First-principles data

ScRhPtSn (I-4m2), (100) surface, 8.4 Å film / DFT (LDA) / theoretical electronic band gap 0.00 eV
NiAgAl2 (P4/mmm), Co substituting for Ni, 1 in 8 / r2SCAN+rVV10 (remark: doubtful) / D(E) averaged from about 0.4 eV below to about 0.4 eV above E_F 0.293 states/eV per atom
dilithium oxide (P42/mnm, #136) / MACE-MPA-0 (machine-learned potential) / formation energy -1.86 eV per atom; vs experiment: Li2O (fluorite type, Fm-3m): formation enthalpy -142.4 kcal/mol, or -2.058 eV/atom (298 K)
NiAuIn4 (P4/mmm), (101) surface, 14.6 Å film / DFT-HSE06 / WF 4.05 eV